First-principles data

When the (100) surface of FeCo8 in I4/mmm (7.4 Å film) is calculated with HSE06, the calculated E_gap is 0.00 eV.
When SrZrO₃ in No. 62 is calculated with DD-r²SCANH, the calculated E_gap is 6.12 eV.
We ran HSE06 on CaZn₂Bi₂(101̄1) in No. 164 (3.5 Å film) and found that its calculated E_gap is 0.96 eV.
When a (001) surface slab of Pd₂Au₄In₃ (about 8 Å thick (on the ordered crystal's own axes), with Ag for the outermost In) is calculated with HSE06, the calculated E_gap is 0.00 eV.
When Rb₂LiTiCl₆(101̄0) in No. 164 (6.0 Å film) is calculated with r2SCAN (remark: doubtful: the cells may differ in a second way, such as a distortion that only some of them made, so their differences needn't come from the stated change), the calculated E_gap is 0.71 eV.
We ran HSE06 on a (110) surface slab of BaCa₂Mg (about 12 Å thick (on the ordered crystal's own axes), with Li for the outermost Ca) and found that its calculated E_gap is 0.00 eV.
When In₂Ga₂Te₃S₃ in No. 8 is calculated with HSEsol, the calculated E_gap is 0.88 eV.
We ran HISS on TiTaNiAu in No. 99 and found that its calculated E_gap is 0.00 eV.
We ran HISS on CaPtPdGa₂ in No. 129 and found that its calculated E_gap is 0.00 eV.
We ran HSE06 on Sc₂In₂S(112̄0) in No. 166 (7.0 Å film) and found that its calculated E_gap is 0.00 eV.
When MgZn5GeO8 in Immm is calculated with SCAN+rVV10, the calculated E_gap is 2.13 eV.
We ran rSCAN on In₅P₂Sb₃ in No. 44 (remark: doubtful: the gap is so narrow that the bands may be crossed or inverted) and found that its calculated E_gap is 0.02 eV.